Calculated properties

Ag2Cu5 in R-3m; AM05 (remark: doubtful: it includes the strain energy of another functional's geometry); energy relative to the I4/mmm phase: 40.97 meV atom⁻¹
C₂Ca-III in C2/m; PBEsol+D3 (remark: doubtful: it includes the strain energy of another functional's geometry); energy relative to the I4/mmm phase: -3.68 meV atom⁻¹